2H-GeSi | PBE | formation energy: 0.04 eV/atom
CdCl$_2$ (R$\bar{3}$m), nanosheet, 1 layer | LDA | formation energy: -1.27 eV/atom
FeI$_4$Li (C2/m) | rev-vdW-DF2 | formation energy: -0.75 eV/atom
Al$_3$GePt$_4$ (R3) | r2SCAN (remark: doubtful: it includes the strain energy of another functional's geometry) | formation energy: -0.88 eV/atom